CsPd2As2 (space group P4/mmm) was studied in DFT-r2SCAN, where its volume equals 25.9 Å³/atom.